DFT results

Fe-Co-Pt compound FeCoPt<sub>6</sub> (P4mm) by GGA-PBEsol -> volumetric mass density 18.79 g/cm3, average nearest-neighbor distance ⟨d<sub>NN</sub>⟩ 2.704 Å, a-axis length 3.848 Å, unit cell dimension c 7.674 Å, average distance from the Fe site to its 12 nearest neighbors 2.721 Å
L12 Pd<sub>3</sub>Ni by GGA-PBE (remark: doubtful) -> magnetic moment per atom 0.4 μB/atom
Sn3SeTe2 (C2/m), -0.8% uniaxial strain along [010] by PET-MAD-S 1.6 (machine-learned potential) -> E<sub>strain</sub> 0.219 meV per atom, uniaxial stress (+ tensile, − compressive) -0.290 GPa
ordered Mg<sub>0.25</sub>Hg<sub>0.75</sub>S<sub>0.5</sub>Te<sub>0.5</sub> (P3m1) by PET-OMAD-S (machine-learned potential) -> VRH shear modulus G 13.50 GPa, Young's modulus (Voigt–Reuss–Hill average) 36.96 GPa, elastic stiffness constant C<sub>11</sub> 63.49 GPa, elastic stiffness constant C<sub>12</sub> 39.65 GPa, elastic stiffness constant C<sub>13</sub> 34.52 GPa, elastic stiffness constant C<sub>33</sub> 77.52 GPa
lithium tantalum iron oxide Li<sub>4</sub>TaFe<sub>3</sub>O<sub>8</sub> (P2) by PBE+U -> mean atomic volume 10 A^3/atom
SnSbCl (P3m1), under 6 GPa pressure by PBE+D3(BJ) (remark: doubtful) -> N(E) within ~0.2 eV of E<sub>F</sub> 0.329 states/eV per atom
potassium mercury phosphide K<sub>4</sub>HgP<sub>2</sub> (R-3m) by WC -> calculated E<sub>g</sub>^dir 0.962 eV
CSi<sub>3</sub> (R3m) by PBE+D2 -> N(E) within ~0.2 eV of E<sub>F</sub> 0.183 states/eV per atom, mean magnitude of the group velocity on the Fermi surface 6.481 10⁵ m/s